First-principles data

clean Ir(111) surface, N atom (bonded to 3 Ir of the surface) of adsorbed atomic N, surface concentration Γ = 0.98 nm⁻²; r2SCAN+rVV10; bond length N-Ir (to the surface) 1.94 Å; height above the adsorbate-free surface's top heavy atom 1.1 Å